Simulation summary

Crystal & Symmetry & System & Theory & Density of states N(E) averaged over approximately E$_F$ ± 0.4 eV [states/eV per atom] \\
\hline
NiCu$_2$Al & P4/mmm & - & r2SCAN & 0.408 \\
HfTaS2Se2 & Cm & substitutional As impurity at the Se site (next to 3 Ta), 1 in 12 & r2SCAN+D3(BJ) & 0.306 \\
SrCa$_3$Zn$_8$ & P3m1 & neutral zinc vacancy defect (VZn) (site 1 of 4), supercell of 36 atoms & r2SCAN+SOC & 0.467 \\
Sc$_8$C$_5$ & C2/m & - & PBEsol & 0.642 \\